Computed values

We ran DFT (r2SCAN) on Ca3Zr2SnN6 in C2/m and found that its ω_max is 631 cm-1, its maximum ωLO(Γ) is 616 cm-1, its average phonon frequency is 326 cm-1, its Debye temperature θD from the average phonon frequency is 625 K, its maximum phonon gap width Δω_max is 0 cm-1 and its zero-point vibrational energy is 60.6 meV/atom.